Q: What does LAK on r2SCAN geometries give for an O atom (bonded to 1 In, 1 Ga and 1 Zn; 3.54 Å from the defect) at an O vacancy holding one H (charge +1; as H on metal; the missing O was bonded to 2 In, 1 Ga and 1 Zn; nearest metals Ga at 1.8 Å, Zn at 2.2 Å, In at 2.6 Å, In at 2.8 Å and Ga at 3.3 Å) in amorphous InGaZnO4 (cooled at 270 K/ps) (remark: such values missed their lab check; a learned potential made the glass)?
A: The quadrupole coupling C_Q of ¹⁷O is 4.84 MHz.

Task: estimate the r2SCAN result for an O vacancy with added N near the interface of amorphous HfO2 on amorphous InGa3Zn2O8 (6.3 Å into the amorphous InGa3Zn2O8 from interface 1) (remark: one site in one model; the glass itself may hold the carrier; the same calculation in HSE06 missed its lab check).
Answer: transition level above valence band of amorphous InGa3Zn2O8 (+1/0) 0.56 eV and transition level above valence band of amorphous InGa3Zn2O8 (0/-1) 0.98 eV

Q: What does r2SCAN+rVV10//rev-vdW-DF2 give for CH₂C(O)CHC(CH)O* → CH₂C(O)CHC(C)O* + H* on Ru(10-11) (remark: not checked against measurements)?
A: The reaction energy (each species adsorbed separately) is -0.53 eV.

Q: What does r2SCAN+rVV10 give for (di-sec-butylamino)silane adsorbed on bare Cu(111) (coverage 1.14 per nm², intact) (remark: this method missed its lab check)?
A: The adsorption energy (negative if bound) is -1.43 eV.

Q: What does r2SCAN give for Zr migration by the interstitial mechanism in BN (F-43m) (path: the lowest for long-range travel, charge +2) (remark: not checked against measurements)?
A: The lowest principal value of the saddle's elastic dipole less the ground state's orientation average (positive if it expands the crystal) is -16.5 eV, the middle principal value of the saddle's elastic dipole less the ground state's orientation average (positive if it expands the crystal) is -5.3 eV and the highest principal value of the saddle's elastic dipole less the ground state's orientation average (positive if it expands the crystal) is 10.5 eV.

Q: What does PBEsol on HSE06 geometries give for the C(N)-B(Si) associate in β-trisilicon tetranitride (P6₃/m, #176) (charge -1, spin 1/2, on the N site with 3 Si at a mean 1.73 Å, about Cs symmetry, nucleus: Si with 3 N at 1.74 to 1.76 Å and 1 C at 1.82 Å, 1.82 Å from the atom with the most spin, mean of 2 alike) (remark: the isotropic part lacks core polarization)?
A: The isotropic ²⁹Si hyperfine coupling a is 35.0 MHz and the axial ²⁹Si hyperfine coupling b (A∥ = a + 2b) is -2.13 MHz.

Q: What does RPBE//r2SCAN+rVV10 give for the etch step *NH + HBr(g) → Br (on 1 Al) + *NH-H (HBr splitting its H-Br bond; once the site has reacted with 1 HBr) on clean (10-10) facet of AlN (0.93 nm² surface cell) (remark: not checked against measurements)?
A: The activation barrier (from the adsorbed state) is 0.48 eV, the transition-state energy (relative to the separated reactants) is 0.25 eV and the reverse barrier is 1.93 eV.

Task: estimate the RPBE ΔSCF on r2SCAN+rVV10 geometries result for a Cl atom (bonded to 3 Rh of the surface) of reacted SiCl2 (split into ClSi (on Rh) and Cl (on Rh)) on bare Rh(111) slab (areal coverage of 1.01 per square nanometer) (remark: not checked against measurements; other products may be lower).
Answer: core-level Cl 2p3/2 binding-energy shift (relative to Cl bonded to Si in gaseous SiCl2, after adding the adsorbate-free surface's work function) -2.40 eV

Task: estimate the r2SCAN ΔSCF result for an O atom (neighbours Zn at 1.93 Å (which has 4 O), Zn at 1.96 Å (4 O), In at 2.05 Å (6 O); 2.9 Å from the defect) at interstitial H (charge -1; as H on metal; nearest metals In at 1.8 Å, Ga at 2.7 Å, In at 2.9 Å, Ga at 3.3 Å and Ga at 3.7 Å) in amorphous In-Ga-Zn oxide (In:Ga:Zn = 2:2:1) (remark: not checked against measurements; a learned potential made the glass; usually not the lowest form at this charge; includes a lasting rearrangement of the glass; without the cell's charged background, about 0.2 eV higher per unit of positive charge).
Answer: core-level O 1s binding-energy shift (relative to its element's mean in the defect-free film) -0.70 eV

Task: estimate the harmonic transition-state theory on r2SCAN+rVV10//rev-vdW-DF2 result for the reaction Ir(EtCp)(cod)* → Ir(cyclo[C(CHCH3)CHCHCHCH])(cod)* + H* on Al/Ir-terminated IrAl(110) (cod: 1,5-cyclooctadiene) (remark: the same calculation in rev-vdW-DF2 missed its lab check on barriers).
Answer: log10 of the forward rate constant in s⁻¹ (200 °C) 7.0, log10 of the forward rate constant in s⁻¹ (300 °C) 8.0, log10 of the forward rate constant in s⁻¹ (400 °C) 8.7, log10 of the backward rate constant in s⁻¹ (300 °C, per site at unit coverages) -7.6 and log10 of the reaction probability per collision from the gas (300 °C) -0.3

Task: estimate the LAK on r2SCAN geometries result for a Ga atom (with a share of the trapped electrons; neighbours O at 1.90, 1.90, 2.00 and 2.16 Å; nearest metal In at 2.65 Å; 3.3 Å from the defect) at interstitial H (charge -1; as a hydroxyl; nearest metals Ga at 2.5 Å, Ga at 2.5 Å, Ga at 2.5 Å, In at 2.5 Å and Ga at 3.1 Å) in non-crystalline In-Ga oxide of metal composition In:Ga = 1:1 (remark: such values missed their lab check; a learned potential made the glass; metals trap two of the electrons, and in HSE06 such forms are almost never as stable as charge +1; includes a lasting rearrangement of the glass).
Answer: quadrupole coupling C_Q of ⁷¹Ga 11.2 MHz and field-gradient asymmetry η 0.39

Q: What does rev-vdW-DF2//r2SCAN+rVV10 give for CF adsorbed on hydroxylated monoclinic ZrO₂(-111) with 4.5 × 10¹⁴ bridging OH per cm² (molecular adsorption, coverage 0.75 nm⁻²) (remark: not checked against measurements; at best metastable, as a reacted form is lower in r2SCAN+rVV10; a bond of the surface opens)?
A: The adsorption energy (negative if bound) is -1.93 eV.

Q: What does r2SCAN+rVV10 give for antipolar orthorhombic (Pbca) HfO2 (clamped to the polar phase's (001) plane at +2% biaxial strain, in its own lowest orientation)?
A: The volume per cation site is 33.56 Å³ and the mean in-plane stress (positive if tensile) is 8.0 GPa.

Q: What does r2SCAN+rVV10 give for monoclinic (P21/c) Hf0.5Zr0.5O2 with Sc on 6.25% of the cation sites and compensating vacancies on 1.56% of the O sites (clamped to the polar phase's (111) plane at +1% biaxial strain, in its own lowest orientation, one quasi-random Hf15Zr15Sc2O63 cell) (remark: not checked against measurements)?
A: The energy relative to the polar Pca21 film is 28.1 meV per formula unit.

Task: estimate the one-shot HSE06 on r2SCAN+rVV10 orbitals and geometries result for a free-standing (100) film of 8 cation layers cut from body-centred tetragonal (P42/mnm) GaN (5.5 x 5.5 x 3.2 Å reference cell for hkl, uncovered surfaces) (remark: not checked against measurements).
Answer: surface energy (mean of both faces) 1.20 J/m², energy relative to the bulk wurtzite (P63mc) phase 267.4 meV per cation and energy of the crystal that it was cut from relative to the bulk wurtzite (P63mc) phase 104.0 meV per cation

Q: What does ωB97M-V/C-PCM//B3LYP-D4 give for the aqueous oxidation of the Si-Si bond of SiH2(OH)-SiH2BH3⁻ (a cluster model of boron-doped silicon) by HO2⁻ (microsolvated by 3 additional H2O, c(etchant) = 1 mol/L, oxidation in multiple steps) (remark: this method missed its lab check; the change with temperature is unreliable; continuum solvation is poor at so high a charge)?
A: The log10 of the Eyring rate per bond in s⁻¹ (80 °C, 1 mol/L of etchant) is 3.9.